First-principles data

NdEuCuS₃ [Pnma] was studied in r2SCAN meta-GGA (remark: 4f levels left out), where its energy above the convex hull equals 0.0 meV per atom, its ρ equals 5.93 g/cm^3 and its net magnetic moment excluding Nd 4f moments equals 0.00 μB per formula unit.